When NH3 in aqueous solution (singlet) is calculated with B3LYP-D4/C-PCM with 12 explicit outer waters, the average number of HBs donated to the outer solvating waters is 0.3 and the average number of hydrogen bonds accepted from outer-sphere water molecules is 1.
We ran rev-vdW-DF2 on N2 adspecies on the Si termination of Mo5Si3(110) and found that its shortest adsorbate-to-substrate N–Mo bond distance is 2.07 Å and its adsorbate N–N bond length is 1.12 Å.
We ran HSE06 (relaxed in HSE06) on interstitial H in amorphous In-Zn-O with an In/Zn atomic ratio of 1/2 (sample #2 (156 atoms), Fermi level at the CBM, relative to ½H2) (remark: a learned potential made the glass; the activation energy is too high, to judge by measurements; corrected for the glass's own relaxation) and found that its formation plus migration energy for long-range diffusion, from the lowest-energy site, charge state +1 is -0.03 eV.
We ran ωB97M-V/SMD//B3LYP-D4 on the second intermediate in the aqueous cleavage of the Ge-O bond of Ge(OH)2F-OSiH3 (a cluster model of SiGe's oxide) by HF2⁻ (3 further explicit waters, etchant at 1 mol/L, associative path; at this point: adduct) and found that its WBI(Ge–O_leaving) is 0.50, its partial charge on the central Ge from IAO population analysis is 1.78 e and its IAO charge q(O) of the leaving atom is -0.96 e.
When the Si-terminated fluorite CoSi2(111)/Cl/Si-terminated fluorite CoSi2(111) junction with 3.3 Cl atoms/nm² (sequence from the lowest layer up, close-packed rows parallel, top and bottom leads aligned) is calculated with PBEsol + Landauer transport (remark: the same calculation in r2SCAN missed its lab check on sharp joins of pure metals; an idealized interface; a lower structure may exist), the RA product is 1.14 fΩ m², the mean electron reflectance is 48.8 % and the areal Landauer conductance is 0.4282 ×10¹⁵ S/m².
We ran DFT (r2SCAN) on face-centered cubic gold (after r2SCAN structural relaxation) and found that its ballistic conductance per unit area across the (001) plane is 0.867 ×10¹⁵ S/m², its ballistic conductance per unit area across the (110) plane is 0.903 ×10¹⁵ S/m² and its ballistic conductance per unit area across the (111) plane is 0.845 ×10¹⁵ S/m².
We ran B2GP-PLYP-D3(BJ)//ωB97X-D3(BJ) on the gas-phase dissociative ionization e⁻ + Ru(CO)2(PMe3) → Ru(CO)2⁺ + PMe3 + 2 e⁻ (remark: not checked against measurements) and found that its thermodynamic threshold (T = 0 K) is 9.97 eV.
We ran scalar-relativistic PBE0 on an isolated neutral Rb–Sb atom pair (lowest-energy electronic solution found, vs. two non-interacting atoms) (remark: not checked against measurements) and found that its E_int at R = 0.3 Å is 11071.5 eV, its E_int at R = 0.35 Å is 7581.9 eV, its E_int at R = 0.4 Å is 5277.5 eV, its E_int at R = 0.45 Å is 3737.0 eV, its E_int at R = 0.5 Å is 2737.9 eV and its E_int at R = 0.6 Å is 1582.5 eV.
When MeOH adsorbed on amorphous Si3N4 with 4.3 NH2 and 4.3 NH per nm² (0.86 intact molecules per nm²) is calculated with r2SCAN+rVV10 (remark: one small patch, and a learned potential made the glass; the surface is metastable, as it has a lower form), the adsorbate net charge from Bader analysis is -0.05 e and the VL shift upon adsorption is 0.11 eV.
When wurtzite-type ZnO with calcium substituted on 41.7% of the cation sites (fully relaxed, single Zn28Ca20O48 SQS, single domain) is calculated with DFT-LDA (remark: not checked against measurements), the e33 is 2.42 C/m2, the e31 is -0.66 C/m2, the e15 is -0.34 C/m2 and the effective thin-film piezoelectric coefficient e31,f is -3.27 C/m2.
We ran r2SCAN+rVV10 on the GaN (0001) face bearing H2O on one in four first-layer Ga atoms and OH on all the others, once it has adsorbed 1.9 HCl/nm² (1.05 nm² surface cell) (remark: a rebuilt layer, which a real surface needn't reach; the polar slab has an unscreened field; the starting surface has a lower form) and found that its number of severed backbonds in the slab cell is 3.
We ran DD-PBE0 on HSE06 geometries on Al_i in diamond cubic silicon (charge +2, spin 1/2, about Td symmetry, nucleus: Si with 4 Si at 2.35 to 2.36 Å, 8.18 Å from the atom with the most spin, mean of 12 alike) (remark: the isotropic part lacks core polarization) and found that its ²⁹Si isotropic hyperfine coupling constant is -2.50 MHz and its anisotropic ²⁹Si hyperfine constant b (A∥ = a + 2b) is -0.15 MHz.
We ran DFT (r2SCAN) on the 11 O atoms (those within 4 Å of the defect) at interstitial H (charge -1; as H on metal; nearest metals In at 2.1 Å, In at 2.1 Å, Zn at 2.7 Å, Ga at 2.7 Å and In at 2.7 Å) in a-InGaZnO4 (remark: not checked against measurements; a learned potential made the glass; usually not the lowest form at this charge; without the cell's charged background, about 0.2 eV higher per unit of positive charge) and found that its site-averaged initial-state O 1s CLBE shift relative to the same sites without the defect is -0.16 eV.
When SnO2 (P42/mnm) doped on the Sn site at an atomic ratio W/(W+Sn) of 6.25% (1.7×10²¹ cm⁻³) (neutral dopants on a regular lattice, r2SCAN cell of the dopant-free crystal, SOC off) is calculated with LAK on r2SCAN geometries (remark: the same calculation in HSE06 missed its lab check; dopant states pin the Fermi level, so the carrier count is an estimate), the optical effective mass along the c axis (undoped host, rigid bands, same electron concentration) is 0.310 m₀ and the m*_opt ⊥ c (undoped host, rigid bands, same n) is 0.377 m₀.
When Ag_Cd in zinc blende cadmium sulfide (No. 216) is calculated with r2SCAN with HSE06 band edges (remark: a further charge may be stable; this method missed its lab check), the highest stable defect charge state is 0.00 e and the lower end of the stable charge-state range is -1 e.
When an O atom (neighbours Ga at 1.82 Å (which has 3 O), Zn at 1.98 Å (4 O), Zn at 2.02 Å (5 O), Zn at 2.34 Å (5 O); 3.15 Å from the defect) at an O vacancy (charge +1; the missing O was bonded to 2 Ga and 1 Zn; nearest metals Ga at 1.8 Å, Zn at 2.2 Å, Ga at 2.9 Å, Zn at 2.9 Å and Ga at 3.2 Å) in amorphous Ga-Zn-O with Ga:Zn = 1:1 is calculated with DFT (r2SCAN) (remark: a learned potential made the glass; this form is never the stable one in HSE06), the atomic s spin population ρs in the PAW sphere is 0.005 electrons and the atomic p spin population (PAW sphere) is 0.060 electrons.
We ran PW6B95-D3(BJ)//ωB97X-D3(BJ) on the product complex of the gas-phase protolysis CoCp2 + CH3OH → Co(CH3O)Cp + CpH (doublet) (remark: not checked against measurements) and found that its ΔH_298 with respect to the isolated reactants is 61.9 kJ mol⁻¹.
When the ligand transfer Cl* + HI → I* + HCl, which hands I to a top Ni atom (originally bonded to 5 Cl) on NiCl2(10-14) (1.44 nm² cell) is calculated with r2SCAN+rVV10 (remark: the saddle may be that of another motion), the interatomic I-Ni distance in the activated complex (bond made by the reaction) is 4.66 Å, the interatomic H-Cl distance in the activated complex (bond made by the reaction) is 1.48 Å, the interatomic H-I distance in the activated complex (bond cleaved by the reaction) is 1.98 Å, the interatomic Cl-Ni distance in the activated complex (bond cleaved by the reaction) is 2.32 Å and the lower bound on the imaginary-mode wavenumber of the transition state is 40 cm⁻¹.
We ran optB88-vdW//r2SCAN+rVV10 on the reaction HfCp(NMe2)3 → C11H22HfN3* + H* (by C-H scission; HfCp(NMe2)3 = (cyclopentadienyl)tris(dimethylamido)hafnium) at a full inhibitor layer of N,N-dimethylaniline (bound by PhNMe2 → C8H10N* + ½ H2; 1.9 per nm²) on clean Ru(0001) surface (1.57 nm² supercell) (remark: not checked against measurements; a product has no bond to the surface, and might desorb) and found that its energy change of reaction from isolated reactants to adsorbed products is 0.02 eV.
When the unimolecular gas-phase decomposition of Mo(C6H6)(CO)2 to Mo(C6H6)(CO) + CO is calculated with PBE0-D3(BJ)//ωB97X-D3(BJ) (remark: not checked against measurements), the bond dissociation energy at 0 K is 2.22 eV.
When an O atom (neighbours Ga at 1.91 Å (which has 3 O), In at 2.20 Å (6 O), In at 2.22 Å (5 O), In at 2.31 Å (6 O); 2.61 Å from the defect) at an O vacancy holding one H (charge -1; as H on metal; the missing O was bonded to 2 In and 1 Ga; nearest metals In at 1.7 Å, In at 1.8 Å, In at 2.1 Å, In at 3.0 Å and In at 3.6 Å) in amorphous In-Ga-Zn-O (In:Ga:Zn = 4:1:1) is calculated with DFT (r2SCAN) (remark: such values missed their lab check; a learned potential made the glass; it may ionize in a larger cell; metals trap two of the electrons, and in HSE06 such forms are almost never as stable as charge +1), the ¹⁷O QCC (C_Q) is -0.97 MHz and the EFG asymmetry parameter η is 0.64.
When the gas-phase dissociative electron attachment e⁻ + TiCl3(NHtBu) → TiCl3 + NHtBu⁻ is calculated with PBE0-D3(BJ)//ωB97X-D3(BJ) (remark: not checked against measurements), the thermodynamic threshold (T = 0 K) is 2.64 eV.
We ran a collision-limit estimate on r2SCAN-D4//PBE0-D3(BJ) on the gas-phase reaction Ir(MeCp)(CO)2 → Ir(CO)2 + MeCp (remark: not checked against measurements; spin-orbit coupling is treated only roughly) and found that its log10 of an upper bound on the high-pressure rate constant in s⁻¹ at 200 °C is -22.4, its log10 of an upper bound on the high-pressure rate constant in s⁻¹ at 300 °C is -15.1 and its log10 of an upper bound on the high-pressure rate constant in s⁻¹ at 400 °C is -10.0.
When methoxo(methyl)bis(methylcyclopentadienyl)hafnium adsorbed on a full inhibitor layer of acetic acid (bound by AcOH → C2H3O2* + ½ H2; 6.7 per nm²), less one molecule per cell, on clean Cu(111) surface (1.48 nm² supercell, gas pressure 10 Pa) is calculated with transition-state theory on rev-vdW-DF2//r2SCAN+rVV10 (remark: not checked against measurements; the inhibitors move aside, over an unknown barrier; with estimated vibrations), the common logarithm of the fraction of sites occupied by the intact molecule at equilibrium at 250 °C, disregarding reactions is -10.2.